Simulation summary

crystal & symmetry & method & result \\
\hline
rhombohedral magnesium nickel cobalt oxide (MgNiCo₃O₈) & R3̄m & r2SCAN+U & saturation magnetization 0.086 T \\
rhombohedral uranium zirconium nitride (UZrN₂) & R3̄m & r²SCAN & saturation magnetization 0.46 T; spin polarisation P(E_F) 11 % \\
tetragonal Fe-Pt compound Fe₂Pt & I4₁/amd & r²SCAN & saturation magnetization 1.85 T; spin polarisation P(E_F) -60 % \\
rhombohedral rubidium plutonium hafnium selenide (Rb₄Pu₃HfSe₈) & R3̄m & r2SCAN+rVV10 & saturation magnetization 0.38 T; spin polarisation P(E_F) 100 % \\
rhombohedral cesium indium tungsten oxide (Cs₂InW₃O₁₂) & R3̄m & r²SCAN & saturation magnetization 0.041 T; spin polarisation P(E_F) -99 % \\
monoclinic rubidium sodium copper chloride (Rb₂NaCu₂Cl₆) & C2/m & r2SCAN+U+rVV10 & saturation magnetization 0.039 T; spin polarisation P(E_F) -100 % \\
rhombohedral CsCr(CO₃)₂ & R3̄ & r2SCAN+U & saturation magnetization 0.25 T \\
triclinic PdP₃O₉ & P1̄ & r²SCAN & saturation magnetization 0.064 T \\
monoclinic Cr₃Am(BO₃)₄ & C2 & r2SCAN+U & saturation magnetization 0.89 T \\
FeNi14Ir & Amm2 & r²SCAN & saturation magnetization 0.93 T; spin polarisation P(E_F) -70 % \\
monoclinic radium uranium fluoride (Ra₂UF₈) & C2/m & r2SCAN+U & saturation magnetization 0.13 T \\
trigonal thallium cerium molybdenum oxide (TlCeMo₂O₈) & P3̄m1 & r2SCAN+U & saturation magnetization 0.047 T \\
trigonal barium uranium nickel arsenide (BaUNi₂As₂) & P3̄m1 & r²SCAN & saturation magnetization 0.19 T; spin polarisation P(E_F) 66 % \\
orthorhombic La₃GeSb & Cmcm & r2SCAN+rVV10 & saturation magnetization 0.074 T; spin polarisation P(E_F) 0.0 % \\
TiCrGaC & P-6m2 & r²SCAN & saturation magnetization 0.40 T; spin polarisation P(E_F) -6 % \\
tetragonal Ta-Fe-Ru compound TaFe₂Ru & P4mm & r²SCAN & saturation magnetization 1.04 T; spin polarisation P(E_F) 0.0 % \\
Li4Y3MnSe8 & R-3m & r²SCAN & saturation magnetization 0.13 T; spin polarisation P(E_F) 100 % \\
C-type CrP3O9 & Cc & r2SCAN+U & saturation magnetization 0.23 T \\
rhombohedral Sr₂ZnSbO₆ & R3̄ & r²SCAN & saturation magnetization 0.092 T; spin polarisation P(E_F) -92 % \\
monoclinic Ni-Cu compound NiCu₂ & Cm & r²SCAN & saturation magnetization 0.072 T; spin polarisation P(E_F) -21 % \\
monoclinic Nb₂SbO₆ & C2/c & r²SCAN & saturation magnetization 0.10 T; spin polarisation P(E_F) 100 % \\
rhombohedral potassium plutonium zirconium selenide (K₄Pu₃ZrSe₈) & R3̄m & r2SCAN+rVV10 & saturation magnetization 0.40 T; spin polarisation P(E_F) 100 % \\
CaMg3Pd2 & P6/mmm & r²SCAN & saturation magnetization 0.039 T; spin polarisation P(E_F) 0.0 % \\
rhombohedral europium uranium oxide (Eu₃UO₆) & R3̄ & r²SCAN & saturation magnetization 1.39 T; spin polarisation P(E_F) 100 % \\